DFT results

Compound & Space group & Case & Method & Remark & Result \\
\hline
AlN(10-10) passivated with NH₂ on Al and H on N, one on each top-layer atom & - & reaction N-H* + ZnEt2 → N-ZnEt* + C2H6 (first ligand exchange), 0.93 nm² cell & transition-state theory on rev-vdW-DF2//r²SCAN+rVV10 & r2SCAN+rVV10 missed its lab check on barriers & log10[k(100 °C)/s⁻¹], starting from the adsorbed state 4.2; log10[k(200 °C)/s⁻¹], starting from the adsorbed state 5.9; log10[k(300 °C)/s⁻¹], starting from the adsorbed state 7.0; log10[k(400 °C)/s⁻¹], starting from the adsorbed state 7.8 \\
gas-phase dissociation TiCl2(OMe)2 → TiCl(OMe)2 + Cl & - & - & B2GP-PLYP-D3(BJ)//ωB97X-D3(BJ) & not checked against measurements & BDE at 0 K 4.26 eV \\
zinc-blende InP & F-43m & Re on In's site, neutral, 1e20 defects/cm³ & r²SCAN + T-matrix and Boltzmann transport & this method missed its lab check & reduction in lattice thermal conductivity at 300 K 47 %; extra thermal resistivity at T = 300 K 14 m K/kW \\
NiSi(010) slab with one Cl atom substituted at the Ni site 5.0 Å below its Ni/Si-terminated surface & - & axes b < a < c & rev-vdW-DF2 & this method missed its lab check on pure metals & formation energy of substitutional Cl on the Ni site, with μ_Cl from gas-phase HCl − ½ H₂ and μ_Ni from ferromagnetic bulk Ni 5.08 eV \\
pristine TiN(100) & - & reaction [C5H8O2]H* + RuO4 → [C5H8O2]ORuO2(OH)* at a full inhibitor layer of pivalic acid (bound by tBuCOOH → C5H9O2* + ½ H2; 3.9 per nm²), 1.78 nm² cell, gas at 10 Pa & transition-state theory on rev-vdW-DF2//r²SCAN+rVV10 & not checked against measurements; an unconfirmed saddle; each molecule is taken to wait as the bound ion; its electronic state is in doubt; the adsorbed precursor is ionized, so this holds only at about one per cell; the reference layer relaxed to a lower form; with estimated vibrations & log10 k_fwd (k_fwd in s⁻¹, adsorbed reactant) at 250 °C -2.8 \\
single F-for-Ru substitution 4.2 Å under the mixed Al–Ru termination of RuAl(110) & - & F relaxes off the site & r²SCAN+rVV10 on rescaled rev-vdW-DF2 geometries & the same calculation in rev-vdW-DF2 missed its lab check on pure metals; the slab may have a lower magnetic state & substitution energy of F for Ru (F referenced to gas-phase HF minus ½ H₂, Ru to solid Ru) 2.57 eV \\
reaction 5/3 CuAl2(s) + AlH(CH3)2(g) → 2/3 Al4C3(s) + 5/3 CuAl(s) + 7/2 H2(g) & - & - & r²SCAN+rVV10//rev-vdW-DF2 & this method missed its lab check, putting depositions too far uphill & E_elec(products) − E_elec(reactants) -0.70 eV; thermodynamic driving force as ΔG of reaction at 200 °C, each gas at 1 bar -2.04 eV; thermodynamic driving force as ΔG of reaction at 300 °C, each gas at 1 bar -2.22 eV; thermodynamic driving force as ΔG of reaction at 400 °C, each gas at 1 bar -2.40 eV \\
hydroxylated wurtzite ZnO(0001), with 5.6 bridging OH per nm² & - & surface Zn atom (bonded to 4 O; 1.3 Å below the adsorbate-free surface's top heavy atom; one of 2 alike) beside reacted EtOH (split into C2H5O (on Zn) and H (on O)), coverage 0.92 per nm² & r²SCAN ΔSCF on r²SCAN+rVV10 geometries & the slab has an unscreened polarization field; other products may be lower & relaxation contribution to the Zn 2p3/2 chemical shift with respect to the substrate peak 0.20 eV \\